First-principles data

formula & symmetry & case & theory & remark & result \\
\hline
silver indium tungstate (AgInW2O8) & P2/c, #13 & Nb_W & r²SCAN with HSE06 band edges & further charges may be stable & unpaired electron number in the q = 0 state 1; unpaired electron number in the q = -1 state 0.00 \\
Ba4P2O & Cmce, #64 & (001) facet, terminated by a half layer of Ba over Ba, from the bulk band edges & r²SCAN+rVV10 & - & valence band maximum below the vacuum level 2.02 eV \\
Mg8ZnN6 & P63/mcm, #193 & (10-10) facet, terminated by Mg3N2 over Mg2ZnN2, from the bulk band edges & hybrid DFT (HSE06) & - & electron affinity χ 2.56 eV \\
La3Mn2Sb3O14 & R-3m, #166 & neutral v_Mn, site 3a at 0 0 0, Mn-rich & r²SCAN+U & - & formation energy 3.71 eV \\
beta-Ga2O3 & C2/m & Be on Ga's site next to Ca on Ga's site & DFT (r2SCAN) & the host may rearrange around Be_Ga–Ca_Ga(+1) & complex binding energy for Be_Ga^+ + Ca_Ga^0 ⇌ (Be_Ga–Ca_Ga)^+ (isolated defects minus complex) 0.74 eV \\
quartz (silica) & P3221, #154 & Hf_Si-O_i complex & DFT (r2SCAN) & - & (0/-) level relative to the valence band maximum 2.54 eV; (-/2-) level relative to the valence band maximum 3.58 eV \\
Cu4Mo5O17 & P-1 & (100) surface, ending in half a plane of O over O, half a plane of O and O, from the bulk band edges & hybrid DFT (HSE06) & - & electron affinity χ 4.75 eV \\
Mg3Nb2O8 & Cmce, #64 & (001) facet, terminated by a half layer of Mg2O2 over O, Nb, MgO4, Nb, O and Mg2O2, from the bulk band edges & DFT (r2SCAN) & - & valence band maximum below the vacuum level 6.76 eV \\